Computed values

When tetragonal CoAl3 (P4_2/mnm, #136) is calculated with DFT (PBE), the ρ_calc is 3.772 g cm⁻³, the mean nearest-neighbour distance is 2.366 Å, the lattice parameter a is 6.266 Å, the unit-cell edge length c is 6.275 Å and the average first-shell bond length around the Al site is 2.639 Å.

We ran DFT (r2SCAN) on PtCu2Al (R3m) and found that its ρ_calc is 11.13 g cm⁻³, its mean nearest-neighbour distance is 2.495 Å, its lattice parameter a is 4.163 Å, its unit-cell edge length c is 20.82 Å and its mean distance between the platinum site and the 14 closest atoms is 2.743 Å.

When hexagonal GaB5N3Sb3 (P-6m2, #187) is calculated with rev-vdW-DF2, the ρ_calc is 4.744 g cm⁻³, the mean nearest-neighbour distance is 1.994 Å, the lattice parameter a is 3.354 Å, the unit-cell edge length c is 19.08 Å and the mean distance between the antimony site and the 3 closest atoms is 2.049 Å.

When hexagonal GaSc5N6 (P-6m2, #187) is calculated with DFT (PBEsol), the ρ_calc is 4.076 g cm⁻³, the mean nearest-neighbour distance is 2.111 Å, the lattice parameter a is 3.657 Å, the unit-cell edge length c is 13.32 Å and the mean distance between the scandium site and the 4 closest atoms is 2.134 Å.

We ran DFT (PBE) on cubic HfTiSi (F-43m, #216) and found that its ρ_calc is 6.925 g cm⁻³, its mean nearest-neighbour distance is 2.706 Å, its lattice parameter a is 6.249 Å and its mean distance between the titanium site and the 8 closest atoms is 2.706 Å.

We ran rev-vdW-DF2 on rhombohedral SnPbSeTe (R3m, #160) and found that its ρ_calc is 7.178 g cm⁻³, its mean nearest-neighbour distance is 3.086 Å, its lattice parameter a is 4.434 Å, its unit-cell edge length c is 21.71 Å and its mean distance between the lead site and the 6 closest atoms is 3.168 Å.

We ran DFT (PBEsol) on cubic Li3VS4 (P-43m, #215) and found that its ρ_calc is 1.627 g cm⁻³, its mean nearest-neighbour distance is 2.255 Å, its lattice parameter a is 5.888 Å and its mean distance between the vanadium site and the 4 closest atoms is 2.142 Å.

We ran DFT (PBE) on orthorhombic Ti2CN (Pmmm, #47) and found that its ρ_calc is 5.117 g cm⁻³, its mean nearest-neighbour distance is 2.124 Å, its lattice parameter a is 3.034 Å, its length of lattice vector b is 6.076 Å, its unit-cell edge length c is 8.574 Å and its mean distance between the titanium site and the 6 closest atoms is 2.146 Å.